Computed values

crystal, space group, system, functional, remark, result
TaHfTiGe6, #3, -, LDA, -, density of states within about 0.4 eV of the Fermi energy 0.335 states/eV per atom
Ni6Pt2PdMn3, #12, -, r²SCAN+rVV10, -, density of states within about 0.4 eV of the Fermi energy 0.629 states/eV per atom; spin polarisation in the vicinity of the Fermi level -26.01 %; maximum local spin moment 3.811 μ_B; MnPtNi2–MnPdNi2 mixing energy (P4/mmm endmembers as reference) -1.582 meV per atom
NbCa5O6, #12, uniaxial [100] strain of -1.2%, PBEsol, -, density of states within about 0.4 eV of the Fermi energy 0.470 states/eV per atom; energy difference ΔE with respect to the unstrained lattice 1.153 meV per atom; σ_uniaxial (tensile > 0) -2.357 GPa
GaSbSeTe2, #8, -, vdW-DF3-opt1, -, density of states within about 0.4 eV of the Fermi energy 0.265 states/eV per atom
Pd4SiGe, #74, -, vdW-DF3-opt2, -, density of states within about 0.4 eV of the Fermi energy 0.208 states/eV per atom
Zr3WSe4Te4, #156, -, r2SCAN, -, density of states within about 0.4 eV of the Fermi energy 0.413 states/eV per atom
VMoPt4, Pmmm, -, r²SCAN+rVV10, -, density of states within about 0.4 eV of the Fermi energy 0.620 states/eV per atom
ZnPt2Sc, #69, -, PBEsol, doubtful: it relaxed to a cell whose proportions differ from the given one's by over 8%, density of states within about 0.4 eV of the Fermi energy 0.304 states/eV per atom
Fe10VMn, #12, -, PBEsol, doubtful, density of states within about 0.4 eV of the Fermi energy 0.934 states/eV per atom; spin polarisation in the vicinity of the Fermi level 33.78 %; G_H 102.7 GPa; Hill Young's modulus E_H 265.7 GPa; ω_max(Γ) of the simulation cell 330.6 cm-1; maximum local spin moment 2.224 μ_B
Sn2Ta, #140, -, AM05, -, density of states within about 0.4 eV of the Fermi energy 0.556 states/eV per atom
In2Ti5Hf3, #5, -, LDA, -, density of states within about 0.4 eV of the Fermi energy 1.267 states/eV per atom
Pt2Hf2S2Te5Se, #8, -, HSE06, -, density of states within about 0.4 eV of the Fermi energy 0.177 states/eV per atom